r²SCAN predicts that a Si dangling bond (backed by two N and one O) near the interface of SiO2 on Si3N4 (0.7 Å into the a-Si<sub>3</sub>N<sub>4</sub> from interface 2) (remark: one site in one model; its depth differs with its charge; the same calculation in HSE06 missed its lab check) has a (+1/0) charge transition level above the VBM of amorphous Si<sub>3</sub>N<sub>4</sub> of 1.23 eV.